Simulation summary

compound & symmetry & system & method & remark & formation energy [eV] \\
\hline
Y8CP3S4 & R-3m & neutral vacant Y site (next to 3 P and 3 S), 32-atom host supercell, chemical potentials taken from the elemental phases & r2SCAN & - & 3.39 \\
Ti2TaSn & P4_2/mmc & neutral Ti-on-Ta antisite defect, 32-atom host supercell, chemical potentials taken from the elemental phases & OFR2 & doubtful: it includes the strain energy of another functional's geometry & -0.49 \\
NiCuAl2 & Cm & neutral Ni-on-Al antisite (next to 9 Al and 3 Ni), 36-atom cell, from the pure elements & optB86b-vdW & doubtful: it includes the strain energy of another functional's geometry & -0.48 \\
RhPd8 & I4/mmm & neutral Pd vacancy (next to 11 Pd and 1 Rh), 27-atom cell, Rh-rich & PBEsol & - & 1.59 \\
Nb2WCo9 & R3m & neutral vacant Nb site (site 2 of 2), 36-atom host supercell, chemical potentials taken from the elemental phases & PBEsol & - & 4.90 \\
CdZn7S6Te2 & P3m1 & neutral Zn self-interstitial, 48-atom host supercell, chemical potentials taken from the elemental phases & PET-OMat-S (machine-learned potential) & - & 2.09 \\
Nb8AsP7 & P1 & neutral O interstitial, 32-atom host supercell, chemical potentials taken from the elemental phases & r2SCAN & - & -1.48 \\
HCrO2 & Cc & neutral Cr vacancy, 32-atom cell, from the pure elements & MS-PBEl & doubtful: it includes the strain energy of another functional's geometry & 5.70 \\
Sr3TiAl2O9 & P-3m1 & neutral Sr vacancy (site 2 of 2), 45-atom cell, from the pure elements & optB88-vdW & doubtful: it includes the strain energy of another functional's geometry & 9.59 \\
RhPdNi2Ge2 & P4mm & neutral Pd-on-Ge antisite defect (next to 4 Ni, 4 Pd and 1 Rh), 24-atom host supercell, chemical potentials taken from the elemental phases & SevenNet-l3i5 (machine-learned potential) & - & 2.14 \\
Nb3W4 & R-3m & neutral W-on-Nb antisite defect (next to 4 Nb and 4 W), tungsten-rich, 28 atoms/cell & PBEsol & - & -0.17 \\
Pb3SnS2Se2 & Pmm2 & neutral Pb vacancy (site 2 of 3), 32-atom cell, from the pure elements & GAM & doubtful: it includes the strain energy of another functional's geometry & 1.40 \\
Sr2AgGeSi2 & Fmmm & neutral vacant Sr site (next to 2 Ag, 2 Ge and 8 Si), 24-atom host supercell, chemical potentials taken from the elemental phases & rMS-RPBEl & doubtful: it includes the strain energy of another functional's geometry & 3.26 \\
KNiRhCl6 & P312 & neutral Ni-on-Cl antisite, 27-atom cell, from the pure elements & PBEsol & - & 3.83 \\
Ba4Ca3Mg & P4/mmm & neutral H interstitial, 32-atom host supercell, chemical potentials taken from the elemental phases & r2SCAN & doubtful: it relaxed to a cell whose proportions differ from the given one's by over 8% & -0.67 \\
BaSr15 & P4/mmm & neutral vacant Sr site (site 1 of 7), strontium-rich, 32 atoms/cell & PBEsol & - & 1.08 \\
Zr2WMo3 & R-3m & neutral W-on-Zr antisite defect, 24-atom host supercell, chemical potentials taken from the elemental phases & PBEsol & - & 1.69 \\
SiAs2 & - & neutral vacant Si site (site 2 of 2) in a sheet, arsenic-rich, 48 atoms/cell & vdW-DF3-opt1 & doubtful: it includes the strain energy of another functional's geometry & 2.03 \\
SrRh2Zn2 & I4/mmm & neutral Zn-on-Rh antisite defect (4-fold site), 30-atom host supercell, chemical potentials taken from the elemental phases & HSE06 & doubtful: it includes the strain energy of another functional's geometry & 0.00 \\
SrCa2Pd2 & P4/mbm & neutral Sr vacancy, 30-atom cell, from the pure elements & PBEsol & - & 1.37 \\
BaOsFeO6 & P312 & neutral Ar interstitial, 27-atom cell, from the pure elements & LDA & doubtful: it includes the strain energy of another functional's geometry & 2.44 \\
Ti10AuSb5 & C2 & neutral vacant Sb site (next to 2 Au and 8 Ti), 32-atom host supercell, chemical potentials taken from the elemental phases & PET-MAD-S 1.6 (machine-learned potential) & - & 3.17 \\
AgNCO & R-3 & neutral C-on-N antisite defect, 24-atom host supercell, chemical potentials taken from the elemental phases & r2SCAN+D4 & - & 0.45 \\
CoPTe & Pmn2_1 & neutral Co-on-P antisite defect, 24-atom host supercell, chemical potentials taken from the elemental phases & HSE06 & doubtful: it includes the strain energy of another functional's geometry & 3.20 \\